α-cristobalite SiO2(101) with 4.9 single silanols per nm², reaction O-WF5* + ZnEt2 → O-WEtF4* + ZnEtF (ligand swap with a co-reactant; following O-H* + WF6 → O-WF5* + HF; the grafted W is bonded to one O of the surface), 1.63 nm² cell by RPBE//r2SCAN+rVV10 (remark: not checked against measurements; a higher saddle may lie on the way) => activation barrier (from the adsorbed state) 0.96 eV, transition-state energy (relative to the separated reactants) 1.39 eV, reverse barrier (from the adsorbed products) 0.74 eV, overall barrier (largest rise from any state to a later one, desorption included) 1.39 eV